Calculated properties

crystal & system & functional & remark & result \\
\hline
formation of OH* and H* from H2O* on the Ir(111) slab with EtCp preadsorbed at a surface density of 1.9 nm⁻² & 1.61 nm² cell & rev-vdW-DF2 & this method missed its lab check on clean surfaces' barriers & activation energy from the adsorbed reactant 0.71 eV; reverse barrier height, Eb,rev, from products at infinite separation on the surface 0.43 eV; TS energy vs. gas-phase reactant 0.22 eV \\
SiBr2I2* → SiBr2I* + I* on the Mo/Si-terminated (110) surface of tetragonal MoSi2 & - & rev-vdW-DF2 & this method missed its lab check; the barrier may be too low, as DFT didn't follow the whole path & activation energy from the adsorbed reactant 0.29 eV; TS energy vs. gas-phase reactant -2.69 eV \\
reaction Pt(CH3)2(CO)2* → Pt(CH3)2(CO)* + CO* on Si-terminated PtSi(011) (axes b < a < c) precovered with 3.8 N(CH3)2 per nm² & 1.58 nm² cell & r2SCAN+rVV10//rev-vdW-DF2 & the same calculation in rev-vdW-DF2 missed its lab check on clean surfaces' barriers & activation energy from the adsorbed reactant 0.48 eV; TS energy vs. gas-phase reactant -0.72 eV; ETS(covered) − ETS(clean), both relative to the gas phase 0.52 eV \\
SiH3N(CH3)2* dissociation into SiH2N(CH3)2* and H* on Si-terminated C54 TiSi2(111) with 8.8 Si adatoms per nm² & 1.36 nm² cell & optB88-vdW//rev-vdW-DF2 & the same calculation in rev-vdW-DF2 missed its lab check on clean surfaces' barriers & activation energy from the adsorbed reactant 0.77 eV; reverse barrier height, Eb,rev, from products at infinite separation on the surface 1.01 eV; TS energy vs. gas-phase reactant -0.13 eV \\
reaction Ru(Me-amd)2(CO)2* → Ru(Me-amd)(CO)2* + Me-amd* on Ru(0001) precovered with 15.7 Zn per nm² & 1.59 nm² cell, Me-amd: N,N'-dimethylacetamidinate & optB88-vdW//rev-vdW-DF2 & the same calculation in rev-vdW-DF2 missed its lab check on clean surfaces' barriers; DFT didn't follow the whole path & activation energy from the adsorbed reactant 0.51 eV; TS energy vs. gas-phase reactant -0.28 eV \\
Al(CH3)F* fragmentation step giving AlF* + CH3* on an Pt(111) slab & - & RPBE//rev-vdW-DF2 & a bond is so stretched that an adsorbate may be little more than its pieces; the top lies below the separated reactants or products & activation energy from the adsorbed reactant -0.01 eV \\
Rh–CH2CHCH2 bond cleavage in adsorbed Rh(CH2CHCH2), giving Rh* + CH2CHCH2*, on Rh(100) & - & optB88-vdW//rev-vdW-DF2 & the same calculation in rev-vdW-DF2 missed its lab check; an earlier saddle may be higher & activation energy from the adsorbed reactant 0.24 eV \\
reaction CO* → C* + O* on Ni/Si-terminated NiSi(111) precovered with 8.6 CO per nm² & 1.16 nm² cell & rev-vdW-DF2 & this method missed its lab check on clean surfaces' barriers; the layer rearranges into a higher form than its reference, and a lower one may exist; the barrier may be far too high, as the path may not begin at the reactant's lowest pose; the surface itself rearranges & activation energy from the adsorbed reactant 1.43 eV \\
splitting of surface-bound OH into adsorbed hydrogen and oxygen atoms on Si/Ti-terminated Ti5Si3(0001) & - & r2SCAN+rVV10//rev-vdW-DF2 & the same calculation in rev-vdW-DF2 missed its lab check; run without spin, with rev-vdW-DF2's change with spin added; the program warned about an electronic state & activation energy from the adsorbed reactant 0.55 eV \\
the reaction Al(acac)Cl2* → AlCl2* + acac* on Al-terminated Ni2Al3(10-11) & acac: acetylacetonate & r2SCAN+rVV10//rev-vdW-DF2 & the same calculation in rev-vdW-DF2 missed its lab check; DFT didn't follow the whole path & activation energy from the adsorbed reactant 1.53 eV; TS energy vs. gas-phase reactant -1.53 eV \\
conversion of Ta(CH3O)4(NH)* to Ta(CH3OH)(CH3O)3N* on N-terminated ε-TaN(10-11) & - & optB88-vdW//rev-vdW-DF2 & the same calculation in rev-vdW-DF2 missed its lab check & activation energy from the adsorbed reactant 1.28 eV \\
the reaction Hf(CpH)Cl* → Hf(CpH)* + Cl* on Hf/N-terminated HfN(100) & - & rev-vdW-DF2 & this method missed its lab check & activation energy from the adsorbed reactant 0.91 eV \\
CH3CO(a) → CH2CO(a) + H(a) on RuAl(110)-Al/Ru & - & optB88-vdW//rev-vdW-DF2 & the same calculation in rev-vdW-DF2 missed its lab check & activation energy from the adsorbed reactant 0.59 eV \\
SiH2Cl2* → SiH2Cl* + Cl* on Co/Si-terminated CoSi(100) with 2.6 acac per nm² & 1.56 nm² cell, acac: acetylacetonate & rev-vdW-DF2 & this method missed its lab check on clean surfaces' barriers; it may split as it lands; the barrier may be too low, as DFT didn't follow the whole path & activation energy from the adsorbed reactant 0.95 eV \\
SiBrI2(ads) → SiI2(ads) + Br(ads) on clean Si-terminated ZrSi2(021), axes c < a < b & - & optB88-vdW//rev-vdW-DF2 & the same calculation in rev-vdW-DF2 missed its lab check & activation energy from the adsorbed reactant 0.44 eV \\
the reaction MoH2(EtCp)2* → MoH(EtCp)2* + H* on Mo(110) precovered with 9.1 NH per nm² & 1.75 nm² cell & optB88-vdW//rev-vdW-DF2 & the same calculation in rev-vdW-DF2 missed its lab check on clean surfaces' barriers; the layer rearranges into a higher form than its reference, and a lower one may exist; an adsorbate's ring lies on the surface, and has nearly left its metal; the layer has a lower arrangement that the search missed; the barrier may be far too high, as the path may not begin at the reactant's lowest pose & activation energy from the adsorbed reactant 0.42 eV \\
WOF4* dissociation into WF4* and O* on the Si-terminated (112) surface of tetragonal WSi2 with 7.2 preadsorbed H atoms per nm² & 1.24 nm² cell & optB88-vdW//rev-vdW-DF2 & the same calculation in rev-vdW-DF2 missed its lab check on clean surfaces' barriers; DFT didn't follow the whole path & activation energy from the adsorbed reactant 1.24 eV; TS energy vs. gas-phase reactant 0.63 eV \\
fragmentation of surface-bound Si3H8 into SiH3SiH2 and SiH3 adsorbates on Si-terminated CoSi2(111) after preadsorption of 5.4 × 10¹⁴ Co atoms/cm² & 1.12 nm² cell & optB88-vdW//rev-vdW-DF2 & the same calculation in rev-vdW-DF2 missed its lab check on clean surfaces' barriers; a pose with a barely broken bond is lower; an adsorbed state may be short-lived; it may split as it lands; the program warned about an electronic state; the path may rise further; only an estimate, as no saddle converged & activation energy from the adsorbed reactant 0.39 eV \\
SiBr2I2(ads) → SiBr2I(ads) + I(ads) on Si-terminated Mo5Si3(110) & - & RPBE//rev-vdW-DF2 & a much lower path may exist; DFT didn't follow the whole path & activation energy from the adsorbed reactant 1.09 eV; TS energy vs. gas-phase reactant 0.47 eV \\
reaction TiF4* → TiF3* + F* on Al-terminated γ-TiAl(110) precovered with 6.6 C2H5 per nm² & 1.37 nm² cell & RPBE//rev-vdW-DF2 & the surface itself rearranges; the layer rearranges into a higher form than its reference, and a lower one may exist; may include a further rebuilding of the surface; the reactant is unbound in this method, so this means little & activation energy from the adsorbed reactant 0.05 eV \\
the reaction CF3CCHC(CF2)O* → CF2CCHC(CF2)O* + F* on Al/Cu-terminated θ-CuAl2(101) & - & optB88-vdW//rev-vdW-DF2 & the same calculation in rev-vdW-DF2 missed its lab check & activation energy from the adsorbed reactant 0.22 eV \\
the reaction Ti(N(CH3)2)2(HCl)N* → Ti(N(CH3)2)2N* + HCl* on N/Ti-terminated TiN(100) & - & optB88-vdW//rev-vdW-DF2 & the same calculation in rev-vdW-DF2 missed its lab check; only an estimate, as no saddle converged; a reactant or product has no intact minimum & activation energy from the adsorbed reactant 0.53 eV \\
Si2Cl6* → 2 SiCl3* over Si-precovered, Si-terminated NbSi2(10-12) at an extra Si density of 3.9 nm⁻² & 1.53 nm² cell & rev-vdW-DF2 & this method missed its lab check on clean surfaces' barriers; the search may have missed a lower arrangement of the layer; DFT didn't follow the whole path & activation energy from the adsorbed reactant 0.39 eV; TS energy vs. gas-phase reactant -0.23 eV \\
reaction TiCpCl3* → TiCpCl2* + Cl* on Al-terminated Al3Ti(110) precovered with 7.1 CH3 per nm² & 1.4 nm² cell & rev-vdW-DF2 & this method missed its lab check on clean surfaces' barriers; an adsorbed state may be short-lived; the layer has a lower arrangement that the search missed; the saddle has no imaginary mode on a rigid slab; the program warned about an electronic state; the search may have missed a lower arrangement of the layer; the layer is metastable & activation energy from the adsorbed reactant 0.97 eV \\